compound; case; theory; remark; energetically favored charge state with E_F at the VBM of silicon [e]; q(E_F = E_C), Si [e]
H interstitial near the Si(001) interface with Si4O5N2; interface 2, 8.2 Å deep in Si, 2 bonded Si neighbours when charged +1, 1 when charged -1; r2SCAN meta-GGA; "one site in one model; shallow levels aren't counted"; 1; -1
H interstitial near the Si(110) interface with SiO2; interface 1, 1.5 Å deep in Si, 2 bonded Si neighbours when charged +1, 1 when charged -1; HSE06 hybrid DFT; "one site in one model; shallow levels aren't counted; its depth differs with its charge"; 1; -1
interstitial H near the interface of Al2O3 on Si(001); 0.2 Å into the Si from interface 2, the lower (001) face of Si against Al2O3, bonded to 1 O at charge +1, bonded to 1 Si at charge -1; HSE06 hybrid DFT; "one site in one model; shallow levels aren't counted; its depth differs with its charge"; 1; -1
V_O + N near the HfO2/Si(001) interface; 0.3 Å into the amorphous HfO2 from interface 1, the upper (001) face of Si against HfO2; TASK; "one site in one model; shallow levels aren't counted; includes a wider rearrangement of the stack"; 1; -1
vacant N site near the junction of Si2N2O with the (001) surface of Si; 2.6 Å from interface 2 in a-Si2N2O, coordinated by 3 Si; r2SCAN meta-GGA; "one site in one model; shallow levels aren't counted; the defect moves or rebonds away from this site; a lower state of another sort isn't counted"; 1; 0.00
interstitial hydrogen near the interfaces of a Hf0.5Zr0.5O2/SiO2 bilayer dielectric on Si(001); 0.3 Å into the amorphous SiO2 from interface 4, the lower (001) face of Si against SiO2, bonded to 1 O at charge +1, bonded to 1 Si at charge -1; HSE06 hybrid DFT; "one site in one model; shallow levels aren't counted; its depth differs with its charge"; 1; -1
H interstitial near the Si(001) interface with Si3N4; 1.0 Å into Si, measured from interface 1, 1 N bonds (q = +1), 1 Si bonds (q = -1); TASK; "one site in one model; shallow levels aren't counted"; 1; -1
interstitial hydrogen near the interfaces of a HfO2/SiO2 bilayer dielectric on Si(001); in amorphous SiO2, 0.2 Å from interface 1 (SiO2 on the top Si(001) surface), bonded to 2 Si for q = +1 and 1 Si for q = -1; HSE06 hybrid DFT; "one site in one model; shallow levels aren't counted; its depth differs with its charge"; 1; -1